Computed values

Crystal & Space group & Case & Method & Calculated VBM–CBM gap [eV] & observed \\
\hline
GeSi3O8 & No. 12 & - & DFT-r2SCAN & 4.9 & - \\
Sr2ZnN2 & I4/mmm & +1% biaxial strain in the (001) plane & GLLB-SC & 2.4 & - \\
MnFe7B4 & No. 35 & - & DFT-PBEsol & 0.0 & - \\
LiTaO3 (lithium tantalate) & No. 127 & - & DFT-r2SCAN & 2.9 & LiTaO3 (R3c): band gap 4.8 eV \\
MgZnO2 & No. 156 & +1.6% (0001) biaxial strain, out-of-plane dimension fixed & HSE06@PBE & 3.2 & Mg0.5Zn0.5O (alloy): band gap 4.5 eV (film) \\
CdZnSeTe & No. 25 & -1.6% (100) biaxial strain & BLYP+D3 & 0.7 & - \\
LaBiAl2O6 & No. 132 & - & DFT-r2SCAN & 3.4 & - \\
AgSbSSe & No. 160 & lattice fixed to that of AgAuSSe & LAK & 0.0 & - \\
Pb2AsTaO6 & No. 38 & - & DFT-PBEsol & 0.6 & - \\
GeSiO4 & No. 5 & -3.6% (001) biaxial strain & HSE06@PBE & 6.1 & - \\
MoSeTe & P-6m2 & +2.25% biaxial strain in the (0001) plane & DFT-r2SCAN & 0.3 & - \\
TiO2(B) & C2/m & - & GFN1-xTB (tight binding) & 2.1 & band gap 3.0 eV (TiO2 (B), n-type) \\